{"compound": "monoclinic Li2HfO3 (lithium hafnate)", "space_group": "C2/m, No. 12", "system": "Nb(Hf), with 16.7% niobium", "method": "HSE06", "remark": "doubtful", "total spin moment per cell [Bohr magnetons]": 1, "largest local magnetic moment (spin contribution) [Bohr magnetons]": 0.792}
{"compound": "monoclinic GeSi5N8", "space_group": "Pm, No. 6", "system": "C(N) (site 1 of 8), with 6.25% carbon", "method": "PBE", "total spin moment per cell [Bohr magnetons]": 1, "largest local magnetic moment (spin contribution) [Bohr magnetons]": 0.233}
{"compound": "Ca2ZnN2", "space_group": "I4/mmm", "system": "neutral Zn vacancy, 25-atom cell", "method": "PBEsol", "remark": "doubtful: the moment doesn't fit the electron count, so bands are partly filled on this k-mesh", "total spin moment per cell [Bohr magnetons]": 1.434, "largest local magnetic moment (spin contribution) [Bohr magnetons]": 0.377}
{"compound": "rhombohedral KLaO2", "space_group": "R-3m, No. 166", "system": "Cr(La), substitution level 1/7", "method": "PW91", "total spin moment per cell [Bohr magnetons]": 3, "largest local magnetic moment (spin contribution) [Bohr magnetons]": 2.676}
{"compound": "cubic MgCo2S4 (magnesium cobalt sulfide)", "space_group": "Fd-3m, No. 227", "system": "I(S), substitution level 1/16", "method": "HSE06", "remark": "doubtful", "total spin moment per cell [Bohr magnetons]": 1.006}
{"compound": "Cd5HgS6", "space_group": "Cm", "system": "neutral Cd vacancy (site 3 of 5), 24-atom cell", "method": "PBE", "remark": "doubtful", "total spin moment per cell [Bohr magnetons]": 0.331, "largest local magnetic moment (spin contribution) [Bohr magnetons]": 0.066}
{"compound": "orthorhombic GeSiO4", "space_group": "C2221, No. 20", "system": "V(Si)^0, periodic cell with 24 atoms", "method": "PBEsol+D3", "total spin moment per cell [Bohr magnetons]": 4, "largest local magnetic moment (spin contribution) [Bohr magnetons]": 0.598}
{"compound": "HfZrGe2O8", "space_group": "I-4m2", "system": "In substituting for Ge (site 1 of 2), 1 in 6", "method": "LDA", "remark": "doubtful", "total spin moment per cell [Bohr magnetons]": 0.222, "largest local magnetic moment (spin contribution) [Bohr magnetons]": 0.032}
{"compound": "orthorhombic Mg2Ga3AlO8", "space_group": "Imm2, No. 44", "system": "V(Ga)^0 (4-fold site), periodic cell with 28 atoms", "method": "PW91", "total spin moment per cell [Bohr magnetons]": 3, "largest local magnetic moment (spin contribution) [Bohr magnetons]": 0.615}
{"compound": "γ-zinc chloride", "system": "Ga(Zn), substitution level 1/8", "method": "PBE+D3(BJ)", "remark": "doubtful: the moment doesn't fit the electron count, so bands are partly filled on this k-mesh", "total spin moment per cell [Bohr magnetons]": 0.778, "largest local magnetic moment (spin contribution) [Bohr magnetons]": 0.231}
{"compound": "tetragonal SrCaTi2O6", "space_group": "I-42m, No. 121", "system": "V(Ca)^0, periodic cell with 40 atoms", "method": "r2SCAN", "remark": "doubtful", "total spin moment per cell [Bohr magnetons]": 2}
{"compound": "orthorhombic K2AgAs", "space_group": "Cmcm, No. 63", "system": "Sn(As), with 12.5% tin", "method": "PBE+D3(BJ)", "total spin moment per cell [Bohr magnetons]": 1, "largest local magnetic moment (spin contribution) [Bohr magnetons]": 0.474}
{"compound": "willemite-II Si3N4", "space_group": "I-43d", "system": "O substituting for N, 1 in 16", "method": "PBE", "remark": "doubtful", "total spin moment per cell [Bohr magnetons]": 0.340, "largest local magnetic moment (spin contribution) [Bohr magnetons]": 0.019}
{"compound": "rhombohedral Y3In2N5", "space_group": "R-3m, No. 166", "system": "Pb(In), substitution level 1/6", "method": "PBEsol", "total spin moment per cell [Bohr magnetons]": 0.939, "largest local magnetic moment (spin contribution) [Bohr magnetons]": 0.183}
{"compound": "monoclinic ZrO2 (zirconia)", "space_group": "C2/m, No. 12", "system": "Y(Zr) (site 2 of 2), with 8.33% yttrium", "method": "PBE", "total spin moment per cell [Bohr magnetons]": 1.003, "largest local magnetic moment (spin contribution) [Bohr magnetons]": 0.396}
{"compound": "rhombohedral Mg2Zn3O5", "space_group": "R-3m, No. 166", "system": "Ag(Zn) (site 2 of 2), substitution level 1/12", "method": "PBE", "remark": "doubtful", "total spin moment per cell [Bohr magnetons]": 1.001, "largest local magnetic moment (spin contribution) [Bohr magnetons]": 0.347}
{"compound": "trigonal CdZn3S2Se2", "space_group": "P3m1, No. 156", "system": "P(Se) (next to 1 Cd and 3 Zn), with 12.5% phosphorus", "method": "PBE", "remark": "doubtful: the moment doesn't fit the electron count, so bands are partly filled on this k-mesh", "total spin moment per cell [Bohr magnetons]": 0.556, "largest local magnetic moment (spin contribution) [Bohr magnetons]": 0.095}
{"compound": "trigonal InGaPAs", "space_group": "P3m1, No. 156", "system": "V(In)^0, periodic cell with 36 atoms", "method": "LDA", "remark": "doubtful", "total spin moment per cell [Bohr magnetons]": 0.000, "largest local magnetic moment (spin contribution) [Bohr magnetons]": 0.000}
{"compound": "rhombohedral GaAl3N4", "space_group": "R-3m, No. 166", "system": "V(Ga)^0, periodic cell with 32 atoms", "method": "PBE", "remark": "doubtful: the moment doesn't fit the electron count, so bands are partly filled on this k-mesh", "total spin moment per cell [Bohr magnetons]": 0.550, "largest local magnetic moment (spin contribution) [Bohr magnetons]": 0.061}
{"compound": "orthorhombic SiSe2 (silicon diselenide)", "space_group": "Ibam, No. 72", "system": "Cl(Se), with 25% chlorine", "method": "PBE", "total spin moment per cell [Bohr magnetons]": 1, "largest local magnetic moment (spin contribution) [Bohr magnetons]": 0.227}
{"compound": "calcite-type indium borate", "system": "Hg(B), substitution level 1/8", "method": "PW91", "total spin moment per cell [Bohr magnetons]": 1, "largest local magnetic moment (spin contribution) [Bohr magnetons]": 0.185}
{"compound": "monoclinic Ga3AlO6", "space_group": "Cm, No. 8", "system": "N(O) (site 3 of 6), with 8.33% nitrogen", "method": "r2SCAN", "total spin moment per cell [Bohr magnetons]": 1, "largest local magnetic moment (spin contribution) [Bohr magnetons]": 0.520}
{"compound": "MgCoO2", "space_group": "Pc", "system": "neutral O vacancy (next to 3 Co and 1 Mg), 32-atom cell", "method": "r2SCAN", "total spin moment per cell [Bohr magnetons]": 0.000, "largest local magnetic moment (spin contribution) [Bohr magnetons]": 2.334}
{"compound": "trigonal LiAlS2 (lithium aluminum disulfide)", "space_group": "P3m1, No. 156", "system": "Sn(Al), substitution level 1/9", "method": "r2SCAN", "total spin moment per cell [Bohr magnetons]": 1, "largest local magnetic moment (spin contribution) [Bohr magnetons]": 0.245}
{"compound": "tetragonal Ba4Zr2HfTiO12", "space_group": "I4mm, No. 107", "system": "N(O) (site 5 of 5), with 4.17% nitrogen", "method": "PBEsol", "total spin moment per cell [Bohr magnetons]": 0.999, "largest local magnetic moment (spin contribution) [Bohr magnetons]": 0.409}
{"compound": "trigonal TlIn3N4", "space_group": "P3m1, No. 156", "system": "Cd(In) (site 2 of 3), substitution level 1/12", "method": "PBEsol", "remark": "doubtful", "total spin moment per cell [Bohr magnetons]": 0.226, "largest local magnetic moment (spin contribution) [Bohr magnetons]": 0.036}
{"compound": "trigonal Mg6S4SeTe", "space_group": "P3m1, No. 156", "system": "Cl(S) (site 2 of 4), substitution level 1/16", "method": "LAK", "remark": "doubtful: the moment doesn't fit the electron count, so bands are partly filled on this k-mesh", "total spin moment per cell [Bohr magnetons]": 0.547, "largest local magnetic moment (spin contribution) [Bohr magnetons]": 0.017}
{"compound": "InSbSe3", "system": "P substituting for Se (next to 3 Sb) in a sheet, 4.76% P", "method": "PBE", "remark": "doubtful", "total spin moment per cell [Bohr magnetons]": 0.081, "largest local magnetic moment (spin contribution) [Bohr magnetons]": 0.007}
{"compound": "Si", "space_group": "I-43m", "system": "P substituting for Si (site 2 of 4), 2.17% P", "method": "PBE", "remark": "doubtful", "total spin moment per cell [Bohr magnetons]": 0.278, "largest local magnetic moment (spin contribution) [Bohr magnetons]": 0.003}
{"compound": "orthorhombic LaP3O9 (lanthanum metaphosphate)", "space_group": "C2221, No. 20", "system": "N(O) (site 4 of 5), substitution level 1/18", "method": "PBEsol", "total spin moment per cell [Bohr magnetons]": 1}
{"compound": "tetragonal MoWO6", "space_group": "P4mm, No. 99", "system": "N(O) (next to 1 W), substitution level 1/24", "method": "PW91", "total spin moment per cell [Bohr magnetons]": 0.999, "largest local magnetic moment (spin contribution) [Bohr magnetons]": 0.374}
{"compound": "trigonal In2GaAlP4", "space_group": "P3m1, No. 156", "system": "Pb(Ga), substitution level 1/4", "method": "HSE03", "remark": "doubtful: a missing or small moment may come from starting with too little spin, or none", "total spin moment per cell [Bohr magnetons]": 0.000, "largest local magnetic moment (spin contribution) [Bohr magnetons]": 0.000}